Computed values

PBE+D3(BJ) gives the Al$_{2}$InP$_{3}$(100) surface in Cmc2$_{1}$ (d$_{slab}$ = 6.0 Å) an ionization energy of 5.82 eV.